YRuGa (P-6m2) was studied in HSE12s+SOC, where its calculated energy band gap equals 0.00 eV.
Within PET-OMat-S (machine-learned potential), Sn2Ru (No. 140) ((100) biaxial strain, ε = +1.6%) is found to have an elastic strain energy of 6.676 meV atom⁻¹ and a ⟨σ_∥⟩ (tension positive) of 3.182 GPa.
Within PET-OMat-S (machine-learned potential), ScPt2 (I4/mmm) is found to have an average volume per atom of 17.3 Å^3/atom.
Within hybrid DFT (HSE06), InAs (No. 87) is found to have a ΔH_f of 0.13 eV atom⁻¹. In the lab, InAs (F-43m) shows a formation enthalpy of -58.6 kJ/mol, or -0.304 eV/atom (298 K).
Zn6CuHf (No. 123) was studied in r2SCAN+rVV10, where its average volume per atom equals 14.3 Å^3/atom.
InAgAuPd (No. 47) (in the PdAuCuIn lattice) was studied in BLYP, where its calculated energy band gap equals 0.00 eV.
MgLa4Al (P4/mmm) was studied in r2SCAN+D4, where its average volume per atom equals 31.3 Å^3/atom.
Within r2SCAN+D3(BJ), SbS2 (No. 12) ((001) biaxial strain, ε = +0.5%) is found to have a lowest zone-center optical phonon frequency (negative if imaginary) of 35.24 cm^-1.
Al2InP3 (No. 71) was studied in HSE03, where its calculated energy band gap equals 0.00 eV.
Within MACE-MPA-0 (machine-learned potential), CuIr2W (No. 139) is found to have a shear modulus (VRH average) of 126.8 GPa, a VRH-averaged elastic modulus E of 334.3 GPa, a C11 of 439.8 GPa, a C12 of 252.4 GPa, a C13 of 245.2 GPa and a C33 of 398.4 GPa.
Within DFT (r2SCAN), Be2CuGaSe4 (I-42m) is found to have an orientationally averaged effective hole mass (harmonic average) of 0.427 m₀.
ordered Mg0.5Cd0.5S0.5Se0.5 (No. 25) ((010) biaxial strain, ε = +0.8%) was studied in DFT (r2SCAN), where its maximum first-shell bond length around magnesium equals 2.564 Å and its out-of-plane strain ε_⊥ for the (010) orientation equals -0.751 %.
Within HSEsol, Al2MgSr (No. 160) is found to have a calculated energy band gap of 0.00 eV.
Within PBE0, ordered GaP0.6As0.4 (No. 119) (in the In5P3As2 lattice) is found to have a calculated minimum direct band gap of 0.490 eV. When GaP0.6As0.4 (alloy, F-43m) is measured, the smallest direct gap is 2.16 eV (polycrystal, 1e+17 carriers per cm³, 300 K, electroreflectance).
CoFe3MnSc (No. 160) was studied in DFT (r2SCAN), where its ΔH_f equals -0.15 eV atom⁻¹.
ordered Mg1.5Zn0.5SnO4 (No. 166) was studied in DFT (PBEsol) (remark: doubtful), where its one-third of the trace of the high-frequency dielectric tensor equals 4.301 and its zero-frequency electronic refractive index (directional average) equals 2.074.
Within DFT-LDA, Mg2SCl2 (No. 166) is found to have a C33 of 55.34 GPa, a C44 of 17.00 GPa and a VRH Poisson's ratio of 0.251.
L10 CuAu (-2% [100] uniaxial strain) was studied in r2SCAN+SOC (remark: doubtful), where its elastic strain energy equals 4.339 meV atom⁻¹.
Within DD-RSH-CAM, Bi4Se3O4 (No. 38) ((010)-plane biaxial strain: -3.6%, cell clamped out of plane) is found to have a calculated energy band gap of 1.26 eV.
Pt5Rh (No. 10) was studied in DFT-LDA, where its density of states N(E) averaged over approximately E_F ± 0.4 eV equals 1.523 states/eV per atom.
Within DFT-LDA, CsAlBiH (P3m1) is found to have a calculated energy band gap of 0.87 eV.
Within revPBE0, β-HfBaP2O8 ((0001) biaxial strain, ε = +1.5%) is found to have a calculated minimum direct band gap of 6.935 eV.
Within BLYP, BiZn2Pb2SbF2 (No. 99) is found to have a calculated energy band gap of 0.00 eV.
MoRe2S4Se2 (No. 187) was studied in HSE06+D3(BJ) (remark: doubtful), where its ΔH_f equals -0.52 eV atom⁻¹.